Calculated properties

Task: estimate the r2SCAN+rVV10 result for CsNa2P (No. 225).
Answer: net magnetic moment μ 0.00 Bohr magnetons per atom

Task: estimate the r2SCAN+rVV10 result for Cs2SbBrCl6 (No. 225).
Answer: net magnetic moment μ 0.00 Bohr magnetons per atom

Q: What does DFT (r2SCAN) give for SrYAu2Si2 (P-6m2)?
A: The net magnetic moment μ is 0.00 Bohr magnetons per atom.

Task: estimate the r2SCAN+rVV10 result for CuMnVO4 (No. 63).
Answer: net magnetic moment μ 0.00 Bohr magnetons per atom

Q: What does DFT (r2SCAN) give for GdBi2O4F (No. 119)?
A: The net magnetic moment μ is 0.00 Bohr magnetons per atom.

Q: What does r2SCAN+rVV10 give for KMnCl3 (No. 74)?
A: The net magnetic moment μ is 0.00 Bohr magnetons per atom.

Task: estimate the hybrid DFT (HSE06) result for Al(SO4)F (No. 15).
Answer: net magnetic moment μ 0.00 Bohr magnetons per atom

Q: What does r2SCANh give for Ca3Lu2Ge3O12 (No. 230)?
A: The net magnetic moment μ is 0.00 Bohr magnetons per atom.